Computed values

transition-state theory on rev-vdW-DF2//r²SCAN+rVV10 run on 2×1-reconstructed Ge(100) with OH and H sharing each dimer and no alternation of the OH side along the row, reaction O-H* + SiCl4 → O-SiCl3* + HCl (first ligand exchange), A = 1.28 nm² per surface cell (remark: r2SCAN+rVV10 missed its lab check on barriers) finished: log10 of the reaction rate per free site in s⁻¹ from the gas at 1 Torr and 100 °C = 1.1, log10 of the reaction rate per free site in s⁻¹ from the gas at 1 Torr and 200 °C = 1.1, log10 of the reaction rate per free site in s⁻¹ from the gas at 1 Torr and 300 °C = 1.1, log10 of the reaction rate per free site in s⁻¹ from the gas at 1 Torr and 400 °C = 1.1, log10 of the surface reaction rate constant in s⁻¹, starting from the adsorbed state, at 100 °C = 7.6, log10 of the surface reaction rate constant in s⁻¹, starting from the adsorbed state, at 200 °C = 8.8
transition-state theory on rev-vdW-DF2//r²SCAN+rVV10 run on α-cristobalite SiO2(101) with 4.9 single silanols per nm², reaction O-TiBr3* + H2O → O-TiBr2(OH)* + HBr (co-reactant's ligand exchange; following O-H* + TiBr4 → O-TiBr3* + HBr; the grafted Ti is bonded to one O of the surface), 1.63 nm² cell (remark: r2SCAN+rVV10 missed its lab check on barriers; the products lie above the transition state) finished: log10 of the reaction rate per free site (s⁻¹) from the gas phase at 1 Torr and 100 °C = 2.8, log10 of the reaction rate per free site (s⁻¹) from the gas phase at 1 Torr and 200 °C = 2.2, log10 of the reaction rate per free site (s⁻¹) from the gas phase at 1 Torr and 300 °C = 1.9, log10 of the reaction rate per free site (s⁻¹) from the gas phase at 1 Torr and 400 °C = 1.7, base-10 logarithm of the forward reaction rate constant (s⁻¹) from the adsorbed complex at 100 °C = 3.3, base-10 logarithm of the forward reaction rate constant (s⁻¹) from the adsorbed complex at 200 °C = 5.1